compound	symmetry	system	functional	volume per atom [Å³ per atom]
Sr2Cs3Br7	I4/mmm	-	r2SCAN meta-GGA	44.1
Mg4Cd8Zn4OTe15	P1	-	HSEsol	30.4
TaSi	P4/nmm	-	r2SCAN meta-GGA	15.6
In16Bi4OTe12	Pm	no spin	r2SCAN+rVV10	29.2